HSE06 run on O-site F in amorphous In-Zn mixed oxide ([In]:[Zn] = 5:1), first shell of the O site before the defect is introduced: Zn at 1.90 Å, In at 2.09 and 2.22 Å (remark: a learned potential made the glass; not checked against measurements; one site in one model) finished: reaction energy of filling the O vacancy (negative if favourable) (from ½F2, charge 0 when empty and +1 when filled, Fermi level at the conduction band minimum) = -6.47 eV, reaction energy of filling the O vacancy (negative if favourable) (from ½F2, charge +2 when empty and +1 when filled, Fermi level at the conduction band minimum) = -3.47 eV
B2GP-PLYP-D3(BJ)//ωB97X-D3(BJ) run on gas-phase dissociative ionization e⁻ + Mo(cod)(CO)4 → Mo(cod)(CO)3⁺ + CO + 2 e⁻, cod: 1,5-cyclooctadiene (remark: not checked against measurements) finished: thermochemical threshold energy at 0 K = 8.74 eV
r²SCAN run on InGaZnO4 (amorphous), In atom (with a share of the trapped electrons; neighbours O at 2.03, 2.13, 2.44 and 2.56 Å; nearest metal In at 2.98 Å; 3.06 Å from the defect) at interstitial H (charge -1; as a hydroxyl; nearest metals Zn at 2.4 Å, Zn at 2.4 Å, Zn at 2.4 Å, Zn at 2.9 Å and Zn at 3.0 Å) (remark: a learned potential made the glass; metals trap two of the electrons, and in HSE06 such forms are almost never as stable as charge +1; includes a lasting rearrangement of the glass) finished: gain of s electrons in the atom's sphere (relative to the same atom without the defect) = 0.21
ωB97M-V//ωB97X-D3(BJ) run on gas-phase dissociation AlMe2(SiCl3)⁻ → AlMe(SiCl3)⁻ + CH3 (remark: not checked against measurements) finished: dissociation energy at 0 K = 2.33 eV
r²SCAN run on In2O3 (amorphous), O atom (bonded to 4 In; 3.45 Å from the defect) at interstitial H (charge -1; as a hydroxyl; nearest metals In at 2.6 Å, In at 2.7 Å, In at 2.7 Å, In at 2.8 Å and In at 2.9 Å) (remark: such values missed their lab check; a learned potential made the glass; it may ionize in a larger cell; metals trap two of the electrons, and in HSE06 such forms are almost never as stable as charge +1) finished: quadrupole coupling C_Q of ¹⁷O = 2.36 MHz, field-gradient asymmetry η = 0.87
HSE06 on r2SCAN geometries run on amorphous ternary oxide containing indium and gallium in a mole ratio of 1 to 1, In atom (with a share of the trapped electrons; neighbours O at 2.10, 2.16, 2.21 and 2.26 Å; nearest metal Ga at 2.53 Å; 4.94 Å from the defect) at interstitial H (charge -1; as a hydroxyl; nearest metals Ga at 2.6 Å, In at 2.6 Å, In at 2.6 Å, In at 2.7 Å and In at 3.2 Å) (remark: such values missed their lab check, which had only other elements; a learned potential made the glass; it may ionize in a larger cell; metals trap two of the electrons, and in HSE06 such forms are almost never as stable as charge +1) finished: quadrupole coupling C_Q of ¹¹⁵In = -405 MHz, field-gradient asymmetry η = 0.55
LDA run on 1L-NbOBr2 in the NbOI2-type phase, εxx = εyy = +2%, uniform P → −P switching in a fixed cell (remark: not checked against measurements) finished: switching barrier = 21.45 meV per 8-atom cell
optB88-vdW//rev-vdW-DF2 run on adsorbed CH2C(CH)C(CH2)O on Ru(10-11) (remark: the same calculation in rev-vdW-DF2 missed its lab check) finished: formation energy (against CH4(g), H2O(g) and H2(g)) = 3.82 eV
HSE06 on r2SCAN+rVV10 geometries run on monoclinic (P21/c) HfO2 with Zr on 25% of the cation sites, with the dopants filling adjacent cation planes in turn, normal to the polar phase's c axis, stress-free, Hf24Zr8O64 cell (remark: not checked against measurements) finished: highest filled level relative to the polar Pca21 phase's (aligned at the anions) = 0.03 eV, lowest empty level relative to the polar Pca21 phase's (aligned at the anions) = -0.20 eV
r2SCAN+rVV10//rev-vdW-DF2 run on CHCHCCC* dissociation into CHCHC* and C2* on the Ni/Si-terminated NiSi(111) surface (remark: the same calculation in rev-vdW-DF2 missed its lab check; the surface itself rearranges) finished: activation barrier from the adsorbed reactant = 1.81 eV
HSE06 on r2SCAN+rVV10 geometries run on cubic zinc-blende ZnO with 4.17% of the cations substituted by Na and 4.17% by Sc, 0 GPa, Zn44Na2Sc2O48 quasirandom supercell, single configuration (remark: this method missed its lab check) finished: calculated band gap (counting any defect levels) = 2.2 eV
r2SCAN+rVV10 run on dysprosium-doped wurtzite AlN (8.33% of cation sites), zero pressure, single Al44Dy4N48 SQS realization, lowest switching path found with all atoms free to move independently, 48 f.u. (remark: not checked against measurements) finished: switching barrier = 73.4 meV per formula unit
RPBE on r2SCAN geometries run on MoSi2 in I4/mmm, Ni migration by the vacancy mechanism, on Mo's site, paired with a vacancy of Mo (remark: not checked against measurements; may not be converged with the cell's size) finished: solute-vacancy binding energy (positive if they attract) = 0.22 eV
HSE06 on r2SCAN geometries run on Ga2O3 (amorphous), O atom (bonded to 3 Ga; 2.24 Å from the defect) at an O vacancy (charge +2; the missing O was bonded to 4 Ga; nearest metals Ga at 2.1 Å, Ga at 2.2 Å, Ga at 2.3 Å, Ga at 2.4 Å and Ga at 3.3 Å) (remark: such values missed their lab check; a learned potential made the glass; the sign means little, as η is near 1) finished: quadrupole coupling C_Q of ¹⁷O = 5.36 MHz
PBEsol ΔSCF on HSE06 geometries run on amorphous HfO2 on an amorphous In3GaZn2O8 substrate, In atom (bonded to 5 O at 2.09 to 2.18 Å; 1.5 Å into the amorphous In3GaZn2O8 from the interface) in a stack (remark: atoms' shifts narrowly missed their lab check; one small model of the interface) finished: core-level In 3d binding-energy shift (relative to the mean line inside the amorphous In3GaZn2O8) = 0.02 eV, initial-state part of the In 3d shift (relative to the mean line inside the amorphous In3GaZn2O8) = 0.06 eV, final-state (screening) part of the In 3d shift (relative to the mean line inside the amorphous In3GaZn2O8) = -0.04 eV
r²SCAN run on an O vacancy near the interface of amorphous Al2O3 on amorphous InGa3Zn2O8, 2.4 Å into the amorphous InGa3Zn2O8 from interface 1, at a site bonded to 2 Ga + 2 Zn (remark: one site in one model; shallow levels aren't counted; includes a wider rearrangement of the stack; a lower structure may be missing) finished: stable charge across the gap of amorphous InGa3Zn2O8 = 2 e
detailed balance with unit sticking on rev-vdW-DF2 run on adsorbed WOI3 on W(110) (remark: this method missed its lab check on binding energies; some starts fell apart, so it may be short-lived) finished: log10 of the desorption rate constant in s⁻¹ (200 °C) = -46.1, log10 of the desorption rate constant in s⁻¹ (300 °C) = -34.7, log10 of the desorption rate constant in s⁻¹ (400 °C) = -26.7
scalar-relativistic r2SCAN run on Co + Hf system (two neutral atoms in free space), lowest-lying state found, unrestricted orbitals finished: net number of unpaired spins (1.4 Å apart) = 1, net number of unpaired spins (1.5 Å apart) = 1, net number of unpaired spins (1.6 Å apart) = 1, net number of unpaired spins (1.8 Å apart) = 1
r²SCAN run on amorphous ternary oxide containing indium and gallium in a mole ratio of 3 to 1, O atom (of a hydroxyl; neighbours Ga at 1.92 Å (which has 3 O), In at 2.32 Å (6 O), In at 2.34 Å (6 O); H at 0.970 Å; 0.97 Å from the defect) at an O vacancy holding two H (charge +2; as one H on metal and a hydroxyl; the missing O was bonded to 2 In and 2 Ga; nearest metals Ga at 2.0 Å, In at 2.2 Å, Ga at 2.2 Å, In at 2.7 Å and Ga at 3.4 Å) (remark: such values missed their lab check; a learned potential made the glass) finished: quadrupole coupling C_Q of ¹⁷O = -6.27 MHz, field-gradient asymmetry η = 0.69
PBEsol on r2SCAN geometries run on Ag on Ta's site in amorphous Ta4N, mean over sites (remark: not checked against measurements; a learned potential made the glass; only 2 sites gave a value; sites were chosen for an easy hop of the host's atom) finished: barrier to hop into a neighbouring Ta vacancy = 0.93 eV, activation energy of the vacancy hop relative to Ta's own (barrier difference less binding) = -0.13 eV
r²SCAN run on AuHf in P4/nmm, crystal structure from r2SCAN finished: product ρλ of resistivity and mean free path (constant mean free path, along a) = 12.4 ×10⁻¹⁶ Ω m², product ρλ of resistivity and mean free path (constant mean free path, along c) = 23.0 ×10⁻¹⁶ Ω m², product ρλ of resistivity and mean free path (constant mean free path, from the conductivity's mean over directions) = 14.7 ×10⁻¹⁶ Ω m²
r²SCAN run on tetragonal (P42/nmc) HfO2:Ca with Ca at a cation-site fraction of 6.25% and compensating V_O at an O-site fraction of 3.12%, coherent with the (111) plane of the polar phase at +2% biaxial strain, in its own most stable orientation, one SQS supercell (Hf30Ca2O62) (remark: the same calculation in r2SCAN+rVV10 missed its lab check; the tetragonal cell is distorted, and is tetragonal only on average; functionals disagree widely) finished: mean static permittivity (at fixed strain) = 57.8, static permittivity normal to the film (at fixed strain, with its fourfold axis at about 55° to the film's normal) = 23.2, lowest principal static permittivity (at fixed strain) = 21.2, middle principal static permittivity (at fixed strain) = 25.4, highest principal static permittivity (at fixed strain) = 126.8
rev-vdW-DF2 run on Ti(C6H6)(NH2)* dissociation into Ti(C6H6)* and NH2* on the N/Ti-terminated TiN(100) surface finished: Ti-N distance in the transition state (breaking bond) = 3.37 Å, magnitude of the transition state's imaginary frequency (rigid slab) = 85 cm-1, net Bader charge on the adsorbate in the transition state = -0.23 e, zero-point correction to the forward barrier = -0.02 eV
ωB97X-D3(BJ) run on gaseous Ta(NEtMe)⁻, quartet, anion of: (ethylmethylamido)tantalum finished: Hirshfeld charge on the Ta atom = -0.62 e, Hirshfeld charge on the ethylmethylamido ligand = -0.38 e, Hirshfeld spin population on the Ta atom = 2.90, Hirshfeld spin population on the ethylmethylamido ligand = 0.10
RPBE run on fluorite-type CoSi2, Zr_Co (remark: not checked against measurements) finished: lowest principal value of the elastic dipole (positive if it expands the crystal) = 6.3 eV, middle principal value of the elastic dipole (positive if it expands the crystal) = 25.1 eV, highest principal value of the elastic dipole (positive if it expands the crystal) = 25.1 eV
scalar-relativistic PBE0 run on Be + K system (two neutral atoms in free space), lowest potential curve found, separated-atom asymptote set to zero (remark: not checked against measurements) finished: interaction energy (1.3 Å apart) = 10.46 eV, interaction energy (1.4 Å apart) = 7.864 eV, interaction energy (1.5 Å apart) = 6.172 eV, interaction energy (1.6 Å apart) = 4.962 eV, interaction energy (1.8 Å apart) = 3.198 eV, interaction energy (2 Å apart) = 1.985 eV
LDA run on PbTiO3 in its perovskite form, (001) thin film at a biaxial misfit strain of 0%, Amm2 symmetry, a ≤ b in pseudocubic notation (remark: the same calculation in PBEsol on the r2SCAN+rVV10 structure missed its lab check) finished: optical permittivity along a = 7.69, optical permittivity along b = 7.69, optical permittivity along c = 7.93
PBE0-D3(BJ)//ωB97X-D3(BJ) run on gas-phase dissociative electron attachment e⁻ + InMe(SH) → InMe⁻ + SH (remark: not checked against measurements) finished: thermochemical threshold energy at 0 K = 1.69 eV
r2SCAN-D4//ωB97X-D3(BJ) run on gas-phase DEA reaction SbCl2Br + e⁻ → SbClBr⁻ + Cl (remark: not checked against measurements; a ground state's spin is unsure) finished: thermochemical threshold energy at 0 K = 1.43 eV
ωB97M-V//r2SCAN+rVV10 run on SiMeCl3 adsorbed on Si(100)-(2×1), with one Cl on each dimer atom, intact molecule, surface coverage 0.85 nm^-2 (remark: not checked against measurements) finished: adsorption energy (negative if bound) = -0.34 eV
PBE0-D3(BJ) on r2SCAN+rVV10 geometries run on amorphous Nb2O5, one He atom (remark: not checked against measurements; a learned potential made the glass) finished: barrier to permeation (highest point of the easiest path through the glass, relative to the free gas, median over 5 cells) = 0.53 eV, barrier to diffusion (highest point of the easiest path through the glass, relative to the lowest site, median over 5 cells) = 0.56 eV
HSE06 ΔSCF on r2SCAN+rVV10 geometries run on hydroxylated α-cristobalite SiO2(101) (single silanols, 4.9 OH/nm²), surface O atom (bonded to Si, and to Si of the adsorbate; 0.1 Å above the adsorbate-free surface's top heavy atom) beside the adsorbed product of the step O-SiMe2(NMe2)* + H2O → O-SiMe(NMe2)(OH)* + CH4 (earlier: SiMe2(NMe2)2 binds at O-H and loses NMe2 as HNMe2), adsorbed at a surface density of 0.61 × 10¹⁴ per cm² (remark: its lab check passed, but had no case like this; the product may have lower forms) finished: core-level O 1s binding energy (from the vacuum level of the adsorbate-free surface, calibrated to one measured line) = 537.75 eV, core-level O 1s binding-energy shift (relative to the substrate's own line) = -0.21 eV